DFT results

Within DFT-HSE06, interstitial Si near the interface of HfO2/SiO2 on Si(001) (2.6 Å into the amorphous SiO2 from interface 1, the upper (001) face of Si against SiO2, bonded to 2 O at charge +2, bonded to 1 O + 2 Si at charge -2) (remark: one site in one model; shallow levels aren't counted; includes a wider rearrangement of the stack; the defect moves or rebonds away from this site) is found to have a charge state stable for all Fermi levels in the Si band gap of 0.00 e.